Calculated properties

Task: estimate the ωB97M-V/SMD//B3LYP-D4 result for aqueous-phase scission of the silicon–oxygen bond in Si(OH)3-OSiF3 (a molecular model for SiO2) by the OH⁻ ion (with 3 extra explicit water molecules and 1 M etchant, via an associative route) (remark: this method missed its lab check; the change with temperature is unreliable).
Answer: Δ‡G at 80 °C (greatest increase from the reactants or any preceding local minimum) 53.8 kJ mol⁻¹ and lg(k/s⁻¹) per bond from Eyring theory at 80 °C and c(etchant) = 1 mol/L 4.9

Task: estimate the ωB97M-V/SMD//B3LYP-D4 result for the aqueous oxidation of the Ge-Ge bond of Ge(SiH3)2(OH)-GeH3 (a cluster model of SiGe) by HO2⁻ (3 additional explicit water molecules, 1 M etchant, single-step oxidation) (remark: this method missed its lab check; the change with temperature is unreliable; ωB97M-V's barriers for Ge and SiGe are far above those from measured etch rates).
Answer: Δ‡G at 80 °C (greatest increase from the reactants or any preceding local minimum) 89.4 kJ mol⁻¹ and lg(k/s⁻¹) per bond from Eyring theory at 80 °C and c(etchant) = 1 mol/L -0.4

Task: estimate the ωB97M-V/SMD//B3LYP-D4 result for Zr-O bond breaking by HF(aq) in ZrO2 modeled as a Zr(OH)3-OZr(OH)3 cluster (pathway with the entering group first bound to the metal, at 1 M etchant with 3 more explicit waters) (remark: this method missed its lab check; the change with temperature is unreliable; the metal has fewer neighbors than in many solids, so may react far more easily than its film; the metal may hold too few waters; ωB97M-V's barriers on metals are below measured ones; forms with a further bridge, which can be much lower, were left out).
Answer: Δ‡G at 80 °C (greatest increase from the reactants or any preceding local minimum) 56.7 kJ mol⁻¹ and lg(k/s⁻¹) per bond from Eyring theory at 80 °C and c(etchant) = 1 mol/L 4.5

Task: estimate the ωB97M-V/SMD//B3LYP-D4 result for the aqueous cleavage of the Si-N bond of SiCl(OH)2-NHSiH3 (a cluster model of nitride with leftover Cl) by HF (3 further explicit waters, etchant at 1 mol/L, associative path) (remark: this method missed its lab check; the change with temperature is unreliable; ωB97M-V's Si-N barriers are far below those from measured etch rates).
Answer: Δ‡G at 80 °C (greatest increase from the reactants or any preceding local minimum) 53.6 kJ mol⁻¹ and lg(k/s⁻¹) per bond from Eyring theory at 80 °C and c(etchant) = 1 mol/L 4.9

Task: estimate the ωB97M-V/SMD//B3LYP-D4 result for W–O bond cleavage in WO2(OH)-OWO2OH (a cluster model of WO3) by aqueous NH2OH attacking through its O atom (pathway with the entering group first bound to the metal, at 1 M etchant with 3 more explicit waters) (remark: this method missed its lab check; the change with temperature is unreliable; rough, as its top isn't a saddle; B3LYP-D4 and ωB97M-V disagree, so the saddle may be misplaced; the metal has fewer neighbors than in many solids, so may react far more easily than its film; the metal may hold too few waters; ωB97M-V's barriers on metals are below measured ones; forms with a further bridge, which can be much lower, were left out).
Answer: Δ‡G at 80 °C (greatest increase from the reactants or any preceding local minimum) 72.9 kJ mol⁻¹ and lg(k/s⁻¹) per bond from Eyring theory at 80 °C and c(etchant) = 1 mol/L 2.1

Task: estimate the ωB97M-V/SMD//B3LYP-D4 result for aqueous-phase oxidation of SiH3-H at the Si-H bond by the HO2⁻ anion (1 M etchant, +3 explicit H2O, multi-step oxidation) (remark: this method missed its lab check; the change with temperature is unreliable).
Answer: Δ‡G at 80 °C (greatest increase from the reactants or any preceding local minimum) 90.0 kJ mol⁻¹ and lg(k/s⁻¹) per bond from Eyring theory at 80 °C and c(etchant) = 1 mol/L -0.4

Q: What does ωB97M-V/SMD//B3LYP-D4 give for the Si–H bond-breaking reaction of SiGe with HF in aqueous media (cluster model: Si(GeH3)2F–H) (with 3 extra explicit water molecules and 1 M etchant, via an associative route) (remark: this method missed its lab check; the change with temperature is unreliable)?
A: The Δ‡G at 80 °C (greatest increase from the reactants or any preceding local minimum) is 73.6 kJ mol⁻¹ and the lg(k/s⁻¹) per bond from Eyring theory at 80 °C and c(etchant) = 1 mol/L is 2.0.

Q: What does ωB97M-V/SMD//B3LYP-D4 give for the aqueous oxidation of the Ge-H bond of GeH(GeH3)2-H (a cluster model of germanium) by H2O2 with HF (3 further explicit waters, etchant at 1 mol/L, its parts already together, one-step oxidation) (remark: this method missed its lab check; the change with temperature is unreliable; B3LYP-D4 and ωB97M-V disagree, so the saddle may be misplaced; probably too high, as this functional overestimates saddles with a long O-O bond; ωB97M-V's barriers for Ge and SiGe are far above those from measured etch rates)?
A: The Δ‡G at 80 °C (greatest increase from the reactants or any preceding local minimum) is 155.7 kJ mol⁻¹ and the decadic logarithm of the Eyring–Polanyi rate per bond in s⁻¹ at 80 °C with the pre-formed etchant complex at 1 mol dm⁻³ is -10.2.

Task: estimate the ωB97M-V/SMD//B3LYP-D4 result for the aqueous cleavage of the Si-O bond of Si(OSiH3)(OH)2-OSiH3 (a cluster model of SiO2) by water (helped by NH3) (3 further explicit waters, etchant at 1 mol/L, associative path) (remark: this method missed its lab check; the change with temperature is unreliable).
Answer: Δ‡G at 80 °C (greatest increase from the reactants or any preceding local minimum) 80.4 kJ mol⁻¹ and lg(k/s⁻¹) per bond from Eyring theory at 80 °C and c(etchant) = 1 mol/L 1.0

Task: estimate the ωB97M-V/SMD//B3LYP-D4 result for the aqueous cleavage of the Ga-N bond of [Ga(OH)3-NH2]⁻ (a cluster model of GaN in an alkali) by F⁻ (pathway with the entering group first bound to the metal, at 1 M etchant with 3 more explicit waters) (remark: this method missed its lab check; the change with temperature is unreliable; continuum solvation is poor at so high a charge; the metal has fewer neighbors than in many solids, so may react far more easily than its film; the metal may hold too few waters; ωB97M-V's barriers on metals are below measured ones).
Answer: Δ‡G at 80 °C (greatest increase from the reactants or any preceding local minimum) 59.9 kJ mol⁻¹ and lg(k/s⁻¹) per bond from Eyring theory at 80 °C and c(etchant) = 1 mol/L 4.0

Q: What does ωB97M-V/SMD//B3LYP-D4 give for the aqueous oxidation of the Si-H bond of Si-H on the dimer of a nine-atom cage cut from Si(100) and capped with H (a cluster model of silicon) by peracetic acid (3 additional explicit water molecules, 1 M etchant, single-step oxidation) (remark: this method missed its lab check; the change with temperature is unreliable; B3LYP-D4 and ωB97M-V disagree, so the saddle may be misplaced; probably too high, as this functional overestimates saddles with a long O-O bond)?
A: The Δ‡G at 80 °C (greatest increase from the reactants or any preceding local minimum) is 149.7 kJ mol⁻¹ and the lg(k/s⁻¹) per bond from Eyring theory at 80 °C and c(etchant) = 1 mol/L is -9.3.

Task: estimate the ωB97M-V/SMD//B3LYP-D4 result for HF2⁻-induced rupture of the Si–Si bond in the model SiGe cluster SiH2(OH)-Si(SiH3)(GeH3)2 in water (with 3 extra explicit water molecules and 1 M etchant, via an associative route) (remark: this method missed its lab check; the change with temperature is unreliable).
Answer: Δ‡G at 80 °C (greatest increase from the reactants or any preceding local minimum) 58.8 kJ mol⁻¹ and lg(k/s⁻¹) per bond from Eyring theory at 80 °C and c(etchant) = 1 mol/L 4.2

Task: estimate the ωB97M-V/SMD//B3LYP-D4 result for the Ge-Si oxidation reaction of GeF3-SiH3 (a molecular model of SiGe) with aqueous peroxyacetic acid (1 M etchant, +3 explicit H2O, multi-step oxidation) (remark: this method missed its lab check; the change with temperature is unreliable; ωB97M-V's barriers for Ge and SiGe are far above those from measured etch rates).
Answer: Δ‡G at 80 °C (greatest increase from the reactants or any preceding local minimum) 78.0 kJ mol⁻¹ and lg(k/s⁻¹) per bond from Eyring theory at 80 °C and c(etchant) = 1 mol/L 1.3

Task: estimate the ωB97M-V/SMD//B3LYP-D4 result for the oxidation of the Ge–Si bond in the SiGe cluster model Ge(SiH3)(OH)2-SiH3 by H2SO5 in aqueous solution (3 additional explicit water molecules, 1 M preassociated etchant, stepwise oxidation) (remark: this method missed its lab check; the change with temperature is unreliable; a lower path may exist; ωB97M-V's barriers for Ge and SiGe are far above those from measured etch rates).
Answer: Δ‡G at 80 °C (greatest increase from the reactants or any preceding local minimum) 104.7 kJ mol⁻¹, decadic logarithm of the Eyring–Polanyi rate per bond in s⁻¹ at 80 °C with the pre-formed etchant complex at 1 mol dm⁻³ -2.6, Δ‡G at 130 °C (greatest increase from the reactants or any preceding local minimum) 114.1 kJ mol⁻¹ and decadic logarithm of the Eyring–Polanyi rate per bond in s⁻¹ at 130 °C with the pre-formed etchant complex at 1 mol dm⁻³ -1.9

Task: estimate the ωB97M-V/SMD//B3LYP-D4 result for Si–Si bond rupture on H₂O attack in aqueous medium (silicon represented by the cluster Si(OH)2F–SiH3) (in neat water with 3 additional explicit waters, associative route) (remark: this method missed its lab check; the change with temperature is unreliable).
Answer: Δ‡G at 80 °C (greatest increase from the reactants or any preceding local minimum) 93.3 kJ mol⁻¹, decadic logarithm of the Eyring–Polanyi rate per bond in s⁻¹ at 80 °C in neat water -0.9, Δ‡G at 160 °C (greatest increase from the reactants or any preceding local minimum) 106.8 kJ mol⁻¹ and decadic logarithm of the Eyring–Polanyi rate per bond in s⁻¹ at 160 °C in neat water 0.1

Q: What does ωB97M-V/SMD//B3LYP-D4 give for the aqueous cleavage of the Si-N bond of Si(NHSiH3)2F-NHSiH3 (a cluster model of silicon nitride) by F⁻ (3 further explicit waters, etchant at 1 mol/L, associative path) (remark: this method missed its lab check; the change with temperature is unreliable; ωB97M-V's Si-N barriers are far below those from measured etch rates)?
A: The Δ‡G at 80 °C (greatest increase from the reactants or any preceding local minimum) is 88.7 kJ mol⁻¹ and the lg(k/s⁻¹) per bond from Eyring theory at 80 °C and c(etchant) = 1 mol/L is -0.3.

Q: What does ωB97M-V/SMD//B3LYP-D4 give for aqueous-phase Si–H bond breaking induced by F⁻ in the Si(SiH3)3–H cluster representing Si (direct mechanism with no adduct intermediate, 3 additional explicit waters, etchant concentration 1 mol/L) (remark: this method missed its lab check; the change with temperature is unreliable)?
A: The Δ‡G at 80 °C (greatest increase from the reactants or any preceding local minimum) is 138.8 kJ mol⁻¹ and the lg(k/s⁻¹) per bond from Eyring theory at 80 °C and c(etchant) = 1 mol/L is -7.7.

Task: estimate the ωB97M-V/SMD//B3LYP-D4 result for the aqueous oxidation of the Si-Ge bond of SiF3-GeH3 (a cluster model of SiGe) by peracetic acid (3 further explicit waters, etchant at 1 mol/L, multistep oxidation) (remark: this method missed its lab check; the change with temperature is unreliable; ωB97M-V's barriers for Ge and SiGe are far above those from measured etch rates).
Answer: Δ‡G at 80 °C (greatest increase from the reactants or any preceding local minimum) 59.7 kJ mol⁻¹ and lg(k/s⁻¹) per bond from Eyring theory at 80 °C and c(etchant) = 1 mol/L 4.0

Task: estimate the ωB97M-V/SMD//B3LYP-D4 result for the aqueous cleavage of the Si-O bond of Si(OSiH3)3-OSiH3 (a cluster model of SiO2) by F⁻ (3 further explicit waters, etchant at 1 mol/L, associative path) (remark: this method missed its lab check; the change with temperature is unreliable).
Answer: Δ‡G at 80 °C (greatest increase from the reactants or any preceding local minimum) 92.1 kJ mol⁻¹ and lg(k/s⁻¹) per bond from Eyring theory at 80 °C and c(etchant) = 1 mol/L -0.8

Task: estimate the ωB97M-V/SMD//B3LYP-D4 result for the aqueous cleavage of the Si-Si bond of Si(BH3⁻)(SiH3)(OH)-SiH3 (a cluster model of silicon with boron) by HF2⁻ (3 further explicit waters, etchant at 1 mol/L, direct path with no adduct) (remark: this method missed its lab check; the change with temperature is unreliable; continuum solvation is poor at so high a charge).
Answer: Δ‡G at 80 °C (greatest increase from the reactants or any preceding local minimum) 93.6 kJ mol⁻¹ and lg(k/s⁻¹) per bond from Eyring theory at 80 °C and c(etchant) = 1 mol/L -1.0

Q: What does ωB97M-V/SMD//B3LYP-D4 give for H3O⁺-mediated Si–C bond hydrolysis in SiF3–CH3 (low-k SiCOH cluster model) in aqueous solution (with 2 extra explicit water molecules and 1 M etchant, via an associative route) (remark: this method missed its lab check; the change with temperature is unreliable; probably too high, as the hydronium must stay beside the bond)?
A: The Δ‡G at 80 °C (greatest increase from the reactants or any preceding local minimum) is 196.1 kJ mol⁻¹, the lg(k/s⁻¹) per bond from Eyring theory at 80 °C and c(etchant) = 1 mol/L is -16.1, the Δ‡G at 160 °C (greatest increase from the reactants or any preceding local minimum) is 210.1 kJ mol⁻¹ and the lg(k/s⁻¹) per bond from Eyring theory at 160 °C and c(etchant) = 1 mol/L is -12.4.

Q: What does ωB97M-V/SMD//B3LYP-D4 give for the aqueous cleavage of the Si-C bond of Si(OH)3-CH2NH2 (a cluster model of a low-k film, as made or after a plasma) by OH⁻ (with 3 extra explicit water molecules and 1 M etchant, via an associative route) (remark: this method missed its lab check; the change with temperature is unreliable)?
A: The Δ‡G at 80 °C (greatest increase from the reactants or any preceding local minimum) is 101.1 kJ mol⁻¹ and the lg(k/s⁻¹) per bond from Eyring theory at 80 °C and c(etchant) = 1 mol/L is -2.1.

Task: estimate the ωB97M-V/SMD//B3LYP-D4 result for aqueous-phase scission of the silicon–germanium bond in SiH2(GeH3)-GeH3 (a molecular model for SiGe) by the HF2⁻ ion (with 3 extra explicit water molecules and 1 M etchant, via an associative route) (remark: this method missed its lab check; the change with temperature is unreliable; rough, as its top isn't a saddle; ωB97M-V's barriers for Ge and SiGe are far above those from measured etch rates).
Answer: Δ‡G at 80 °C (greatest increase from the reactants or any preceding local minimum) 84.4 kJ mol⁻¹ and lg(k/s⁻¹) per bond from Eyring theory at 80 °C and c(etchant) = 1 mol/L 0.4

Q: What does ωB97M-V/SMD//B3LYP-D4 give for the aqueous cleavage of the Si-O bond of Si(OSiH3)2(CH3)-OSiH3 (a cluster model of a low-k organosilicate) by water (helped by NH4⁺) (3 further explicit waters, etchant at 1 mol/L, associative path) (remark: this method missed its lab check; the change with temperature is unreliable)?
A: The Δ‡G at 80 °C (greatest increase from the reactants or any preceding local minimum) is 133.6 kJ mol⁻¹ and the lg(k/s⁻¹) per bond from Eyring theory at 80 °C and c(etchant) = 1 mol/L is -6.9.